First-principles data

Task: estimate the DFT (PBEsol) result for Pb3AuPd12 [P4/mmm, No. 123] (remark: doubtful: two programs disagree under PBEsol).
Answer: refractive index at 193 nm 1.285

Task: estimate the DFT (LDA) result for WUB4 [Cmmm, No. 65].
Answer: calculated band-gap energy 0.0 eV

Q: What does PET-OMat-S (machine-learned potential) give for Cu2Ta [Immm, No. 71] (remark: doubtful: it relaxed to a cell whose proportions differ from the given one's by over 8%)?
A: The mean atomic volume is 14 A^3/atom.

Q: What does Stillinger-Weber (force field) give for Cd4SSe2Te [P-4m2, No. 115]?
A: The GH is 28.46 GPa, the E_Hill is 72.02 GPa, the C11 is 87.60 GPa, the C12 is 26.91 GPa, the C13 is 36.81 GPa and the C33 is 84.22 GPa.

Task: estimate the DFT (PBEsol) result for CsKCuBrCl6 [P42/mmc].
Answer: mean atomic volume 28 A^3/atom

Task: estimate the rVV10 result for C7H7NO3S [P-1, No. 2] (at 4 GPa).
Answer: lowest q = 0 optical phonon frequency ν_opt (minus sign if imaginary) 65.48 cm^-1

Task: estimate the SevenNet-l3i5 (machine-learned potential) result for MoTa3O8 [I4/mmm, No. 139] (remark: doubtful: the cell's symmetry or starting geometry may have kept it from a lower structure).
Answer: K0 277 GPa

Task: estimate the hybrid DFT (HSE06) result for VTaHf2Ge2 [Immm, No. 71].
Answer: calculated band-gap energy 0.0 eV